DFT results

At the DFT (PBE) level, a neutral Al vacancy in B2 IrAl [Pm-3m] (32-atom cell, Al-rich) (remark: doubtful: it includes the strain energy of another functional's geometry) shows an E_form of 1.62 eV.
At the DFT-LDA level, a neutral O interstitial in In2Al2PAs3 [R3m] (32-atom cell, from the pure elements) shows an E_form of -2.19 eV.
At the DFT (r2SCAN) level, V_Ga^0 (site 3 of 3) in monoclinic InGa5P6 [No. 8] (36-atom host supercell, chemical potentials taken from the elemental phases) (remark: doubtful: it includes the strain energy of another functional's geometry) shows an E_form of 4.84 eV.
At the vdW-DF2 level, a neutral N vacancy (next to 3 Ge and 1 Mg) in MgGeN2 [P3m1] (36-atom cell, from the pure elements) (remark: doubtful: it includes the strain energy of another functional's geometry) shows an E_form of 2.29 eV.
At the DFT (r2SCAN) level, V_S^0 in rhombohedral manganese monosulfide [No. 166] (manganese-rich, 28 atoms/cell) shows an E_form of 1.81 eV.
According to DFT (PBE), a neutral Cu interstitial in wurtzite ZnO [P63mc] (36-atom cell, Zn-rich) has an E_form of 3.29 eV.
At the PET-OMat-S (machine-learned potential) level, V_Ni^0 in CdI2-type nickel ditelluride (tellurium-rich, 27 atoms/cell) (remark: doubtful: it includes the strain energy of another functional's geometry) shows an E_form of 0.35 eV.
At the MACE-MPA-0 (machine-learned potential) level, Ga_Al^0 (site 3 of 3) in monoclinic Al3GaO6 [No. 8] (30-atom host supercell, chemical potentials taken from the elemental phases) shows an E_form of 2.84 eV.
At the DFT (r2SCAN) level, V_Si^0 (site 2 of 2) in tetragonal LaSi2NbO8 [No. 119] (36-atom host supercell, chemical potentials taken from the elemental phases) (remark: doubtful: it includes the strain energy of another functional's geometry) shows an E_form of 9.82 eV.
According to SevenNet-0 (machine-learned potential), Se_S^0 in rhombohedral TlAlSSe [No. 160] (28-atom host supercell, chemical potentials taken from the elemental phases) has an E_form of 0.23 eV.
At the DFT (r2SCAN) level, a neutral Se-on-S antisite (site 2 of 3) in Zn5S3SeTe [Imm2] (30-atom cell, from the pure elements) shows an E_form of 0.26 eV.
At the MACE-MPA-0 (machine-learned potential) level, V_In^0 (site 5 of 6) in triclinic In6AlPAs6 [No. 1] (28-atom host supercell, chemical potentials taken from the elemental phases) shows an E_form of 2.31 eV.
At the WC level, V_Hf^0 in cubic Hf3GeO8 [No. 215] (24-atom host supercell, chemical potentials taken from the elemental phases) shows an E_form of 17.28 eV.
According to DFT-LDA, Hf_Si^0 (site 2 of 2) in orthorhombic ZrSnHf2Si4O16 [No. 71] (24-atom host supercell, chemical potentials taken from the elemental phases) (remark: doubtful: it includes the strain energy of another functional's geometry) has an E_form of -3.11 eV.
According to SevenNet-l3i5 (machine-learned potential), V_Cu^0 in cubic dicopper oxide [No. 224] (oxygen-rich, 24 atoms/cell) has an E_form of -0.17 eV.
At the DFT (PBEsol) level, H_i^0 in tetragonal aluminum monophosphide [No. 119] (-2% biaxial (001) strain, 32-atom supercell, Al-rich conditions) shows an E_form of 1.87 eV.
According to DFT-LDA, As_P^0 (site 2 of 2) in rhombohedral In7P2As5 [No. 160] (42-atom host supercell, chemical potentials taken from the elemental phases) (remark: doubtful: it includes the strain energy of another functional's geometry) has an E_form of -0.09 eV.
According to RPBE, Si_Pb^0 (next to 1 Si) in a sheet of Pb3SiC2 (24-atom host supercell, chemical potentials taken from the elemental phases) has an E_form of 0.88 eV.
According to SevenNet-l3i5 (machine-learned potential), Sc_i^0 in hexagonal ScAu3 [No. 194] (scandium-rich, 24 atoms/cell) has an E_form of 0.91 eV.
At the DFT (PBEsol) level, a neutral N vacancy in wurtzite GaN [P63mc] (36-atom cell, Ga-rich) shows an E_form of 2.74 eV.
At the DFT-LDA level, S_i^0 in trigonal TaWSSe3 [No. 156] (24-atom host supercell, chemical potentials taken from the elemental phases) (remark: doubtful: it includes the strain energy of another functional's geometry) shows an E_form of 0.79 eV.
At the r2SCAN+rVV10 level, V_Pt^0 (next to 4 Ge, 4 Ni and 2 Si) in monoclinic Pt2Ni2SiGe3 [No. 6] (32-atom host supercell, chemical potentials taken from the elemental phases) (remark: doubtful: it includes the strain energy of another functional's geometry) shows an E_form of 1.89 eV.
At the DFT (r2SCAN) level, V_La^0 in tetragonal LaSbTe [No. 129] (24-atom host supercell, chemical potentials taken from the elemental phases) shows an E_form of 6.84 eV.
At the PBE+D3(BJ) level, H_i^0 in monoclinic W2SeTe3 [No. 6] (24-atom host supercell, chemical potentials taken from the elemental phases) shows an E_form of 0.59 eV.
According to DFT (PBEsol), a neutral Si-on-Pt antisite in orthorhombic PtSi [Pnma] (32-atom cell, Pt-rich) has an E_form of 4.54 eV.
According to PET-OMAD-S (machine-learned potential), a neutral Au interstitial in AuAg [P-6m2] (36-atom cell, Ag-rich) has an E_form of 4.37 eV.
According to PET-OMAD-S (machine-learned potential), Te_i^0 in hexagonal NbMoTe4 [No. 187] (24-atom host supercell, chemical potentials taken from the elemental phases) (remark: doubtful: it includes the strain energy of another functional's geometry) has an E_form of 1.95 eV.
At the MACE-MPA-0 (machine-learned potential) level, B_i^0 in orthorhombic MgScB4 [No. 47] (24-atom host supercell, chemical potentials taken from the elemental phases) shows an E_form of 3.38 eV.
At the MACE-MPA-0 (machine-learned potential) level, V_Si^0 (next to 4 Ni and 1 Pt) in monoclinic Pt2Ni2GeSi3 [No. 6] (32-atom host supercell, chemical potentials taken from the elemental phases) shows an E_form of 1.36 eV.
According to MACE-MPA-0 (machine-learned potential), a neutral Te vacancy (site 2 of 3) in Mo4S4SeTe3 [P3m1] (36-atom cell, from the pure elements) (remark: doubtful: it includes the strain energy of another functional's geometry) has an E_form of 1.32 eV.
At the revTPSS level, Si_Ge^0 in tetragonal GeSi2N4 [No. 122] (28-atom host supercell, chemical potentials taken from the elemental phases) (remark: doubtful: it includes the strain energy of another functional's geometry) shows an E_form of -2.44 eV.
At the PET-OMat-S (machine-learned potential) level, Pb_S^0 (next to 3 Pb) in monoclinic Pb6Zn2S3Se5 [No. 6] (32-atom host supercell, chemical potentials taken from the elemental phases) shows an E_form of 2.90 eV.